With DFT-r2SCAN, we obtain for the (100) surface of Hf2AlGe3 (Amm2) (ending in half a plane of HfGe2 over HfAlGe) a WF of 4.37 eV.